First-principles data

According to r2SCAN+rVV10, H2FeO2 (P-3m1) has a theoretical band gap of 0.8 eV.
According to HSE06 hybrid DFT, triclinic InScBrI$_3$ (P1, no. 1) (keeping the AuScBrI$_3$ lattice) has a theoretical band gap of 1.8 eV.
According to N12, monoclinic CaBiSe$_2$Br (C2/m, no. 12) (ε$_{biax}$ = +1.5% in the (001) plane) has a theoretical band gap of 1.5 eV.
At the r2SCAN-L level, triclinic Pd$_2$Au$_5$AgHg (P1, no. 1) shows a theoretical band gap of 0.0 eV.
At the HSE06 hybrid DFT level, monoclinic Y$_2$Cr$_2$B$_3$ (C2/m, no. 12) shows a theoretical band gap of 0.0 eV.
According to HSE06+D3(BJ), orthorhombic TaNb$_2$MoS$_8$ (Pmm2, no. 25) has a theoretical band gap of 0.0 eV.
At the r2SCAN meta-GGA level, orthorhombic V$_5$Co (Cmmm, no. 65) shows a theoretical band gap of 0.0 eV.
At the DFT-LDA level, CrF6 (R-3) (at 2 GPa) shows a theoretical band gap of 1.7 eV.
According to HSE12s+SOC, tetragonal Sc$_4$PSe$_3$ (I4/mmm, no. 139) has a theoretical band gap of 0.0 eV.
At the rMS-RPBEl level, monoclinic Sc$_2$Mn$_2$CSi$_2$ (C2/m, no. 12) (FM) shows a theoretical band gap of 0.0 eV.
According to DD-RSH-CAM, monoclinic NaGaCl$_3$Br (Cm, no. 8) (Cm ordering, 50% unlike pairs) (remark: doubtful: a label or description may not fit the structure that was computed) has a theoretical band gap of 7.3 eV.
According to N12-SX, SnPSe (Pnna) (-2% biaxial strain in the (001) plane) has a theoretical band gap of 2.1 eV.
At the HSE06 hybrid DFT level, monoclinic Pt$_2$ZrTeSe$_5$ (Cm, no. 8) (remark: doubtful: it relaxed to a cell whose proportions differ from the given one's by over 8%) shows a theoretical band gap of 1.2 eV.
At the HSE06 hybrid DFT level, triclinic ordered Sr$_{0.5}$Ca$_{0.5}$Pb$_2$O$_5$ (P1, no. 1) shows a theoretical band gap of 1.5 eV.
According to WC, cubic Rb$_2$TaBr$_6$ (Fm$\bar{3}$m, no. 225) has a theoretical band gap of 0.0 eV.
According to GGA-PBEsol, wurtzite germanium carbide (-2.25% biaxial strain parallel to (0001), zero out-of-plane strain) has a theoretical band gap of 2.1 eV.